Formula, Space group, System, Theory, Remark, Result
Pd8In, I4/mmm, "(110) surface, d_slab = 5.9 Å", BEEF-vdW, -, density of states within about 0.2 eV of the Fermi level 1.307 states/eV per atom
Sr2Sc2Bi2S, I4/mmm, "(100) surface, d_slab = 12.2 Å", HSE06 hybrid DFT, -, density of states within about 0.2 eV of the Fermi level 0.581 states/eV per atom
Co7Ni2, P-31m, "(0001) surface, d_slab = 12.0 Å", DFT (PBEsol), -, density of states within about 0.2 eV of the Fermi level 1.115 states/eV per atom; spin polarisation near the Fermi level -71.00 %; largest spin moment on one atom 1.779 μB
MgLa3Al2, P4/mmm, "(110) surface, 7.9 Å film", HSE06 hybrid DFT, -, density of states within about 0.2 eV of the Fermi level 0.870 states/eV per atom
TiPd, -, "film with its surfaces parallel to the (100) planes, ~11 Å thick, outermost Pd replaced by Ni", HSE06 hybrid DFT, -, density of states within about 0.2 eV of the Fermi level 0.757 states/eV per atom
Zr2WSi2, P4/mbm, "(100) surface, d_slab = 6.7 Å", r2SCAN+SOC, -, density of states within about 0.2 eV of the Fermi level 0.836 states/eV per atom
LaSc2Ga2, I4/mmm, -, r2SCAN meta-GGA, -, density of states within about 0.2 eV of the Fermi level 0.717 states/eV per atom
YFe4Ge2, P42/mnm, "(100) surface, 7.1 Å film", r2SCAN meta-GGA, -, density of states within about 0.2 eV of the Fermi level 0.844 states/eV per atom; spin polarisation near the Fermi level -30.65 %; largest spin moment on one atom 2.657 μB
V4MoIr5, P4/mmm, "(110) surface, d_slab = 7.7 Å", HSE06 hybrid DFT, -, density of states within about 0.2 eV of the Fermi level 0.792 states/eV per atom
NbMo2, I4/mmm, "(110) surface, d_slab = 9.0 Å", HISS, doubtful, density of states within about 0.2 eV of the Fermi level 0.601 states/eV per atom
Ba4Sr2Ca3, C2/m, "(100) surface, 9.4 Å film", optB88-vdW, doubtful, density of states within about 0.2 eV of the Fermi level 1.530 states/eV per atom
Pt2Sn5, -, "film with its surfaces parallel to the (10-11) planes, ~8 Å thick, outermost Sn replaced by Ge", r2SCAN meta-GGA, doubtful, density of states within about 0.2 eV of the Fermi level 0.447 states/eV per atom